Computed values

According to CCSD(T)//ωB97X-D3(BJ), the gas-phase DEA reaction HOF + e⁻ → OF + H⁻ (remark: not checked against measurements) has a thermochemical threshold energy at 0 K of 3.50 eV. At the transition-state theory on HSE06-D3(BJ)//r²SCAN+rVV10 level, the reaction MoO2Cl* + H2 → MoHOCl(OH)* on amorphous Ta2O5 with 4.7 OH per nm², carrying the product of O-H* + MoO2Cl2 → O-MoO2Cl* + HCl (1.27 nm² cell, gas at 10 Pa) (remark: not checked against measurements; one patch of a glass that a learned potential made; the adsorbed and transition states count from slightly different forms of the surface; the precursor's own reaction is doubtful; the reference surface relaxed to a lower form; the slab has a lower form; with estimated vibrations) shows a log10 of the rate constant of the reaction from the adsorbed state in s⁻¹ (250 °C) of -4.2. According to PBE0-D3(BJ), gaseous [Al(SiMe3)3]2 has a dipole moment of 0.01 D, a HOMO energy of -5.84 eV, a calculated HOMO-LUMO gap of 4.47 eV, a zero-point energy of 1769.7 kJ/mol, a standard entropy at 298 K of 1132 J/(mol K) and a harmonic wavenumber of the strongest infrared band of 853 cm-1. According to ωB97M-V/SMD//B3LYP-D4, the second intermediate in the aqueous cleavage of the Si-Ge bond of SiHF2-GeH3 (a cluster model of SiGe) by OH⁻ (3 further explicit waters, etchant at 1 mol/L, associative path; at this point: with the bond broken and a new group on the center) has an intrinsic atomic orbital charge on the central Si of 1.79 e, an intrinsic atomic orbital charge on the leaving Ge of -0.40 e and a Si-O Wiberg bond order (new bond) of 0.88.